| compound | space group | functional | remark | magnetic moment per atom [μ_B/atom] |
|---|---|---|---|---|
| Ca6CoFe(SeO3)8 | I-4 | r2SCAN+U | the magnetic order is undecided | 0.2 |
| La8O8NS2F | P2/m | r²SCAN | - | 0.0 |
| Ba2N | P63mc | r2SCAN+rVV10 | - | 0.0 |
| CaHf31C16N16 | R3m | r²SCAN | - | 0.0 |